With DFT (r2SCAN), we obtain for InCo2U2 [P4/mbm, tetragonal] a mean Bader charge (U) of 1.06 e, a mean Bader charge (Co) of -0.90 e and a mean Bader charge (In) of -0.30 e.

Calculations on Hf2Mg3Sc2 [Cmmm, orthorhombic] with DFT (r2SCAN) yield a mean Bader basin volume (Sc) of 15.2 Å³, a mean Bader basin volume (Mg) of 22.4 Å³ and a mean Bader basin volume (Hf) of 33.1 Å³.

Calculations on Ag2SrBr4 [C2/m, monoclinic] with r²SCAN+rVV10 shifted to the HSE06 gap yield an onset of direct absorption at 1 per μm of 3.52 eV, a theoretical onset above band gap of 0.05 eV, an onset of direct absorption at 10 per μm of 4.33 eV, a direct absorption at 589 nm of 0.00 per μm and an efficiency of an ideal solar cell 0.5 μm thick by direct absorption of 1.2 %.

Calculations on Ir2LaGe2 [I4/mmm, tetragonal] with DFT (r2SCAN) yield a wavelength (dip in reflectance) of 490 nm and a reflectance (dip in reflectance) of 41 %.

With DFT (r2SCAN), we obtain for Pt2Y6C [P2_1/c, monoclinic] a volume of 24.8 Å³ per atom.

Calculations on Au6Ag2Pt [C2/m, monoclinic] with DFT (r2SCAN) yield a mean interband ε2 from 800 to 2500 nm of 20.

With r²SCAN+U, we obtain for BaSrFeO4 [Cmcm] a plasma frequency of 1.95 eV, a rms Fermi velocity of 4.94 ×10⁵ m/s, a resistivity times mean free path of 69.1 ×10⁻¹⁶ Ω m², a lowest plasma frequency of 0.56 eV, a highest plasma frequency of 2.37 eV and a resistivity times mean free path along best axis of 47.7 ×10⁻¹⁶ Ω m².

Calculations on Sr6NiAg [P-31c] with DFT (r2SCAN) yield a resistivity times mean free path along worst axis of 56.7 ×10⁻¹⁶ Ω m² and a spin polarisation of current of -26 %.

Calculations on InTi3 [Pm-3n, cubic] with DFT (r2SCAN) yield a volume of 18.1 Å³ per atom.

With DFT (r2SCAN), we obtain for Pb2In(PO4)(P2O7) [P21/c] a field gradient Vzz (In) of 8.32 ×10²¹ V/m², a field gradient's asymmetry (In) of 0.16, a quadrupole coupling size (In) of 155 MHz and a highest NQR line (In) of 25.8 MHz.

Calculations on MgBiNaCl6 [P-31c, trigonal] with hybrid DFT (HSE06) yield a theoretical least direct gap of 5.01 eV, a theoretical band gap with spin-orbit coupling of 3.92 eV and a theoretical least direct gap with spin-orbit coupling of 3.97 eV.

Calculations on Rb3InI4 [Cmmm] with r²SCAN+rVV10 shifted to the HSE06 gap yield a refractive index at 589 nm (along a) of 1.95, a refractive index at 589 nm (along b) of 1.96 and a refractive index at 589 nm (along c) of 1.96.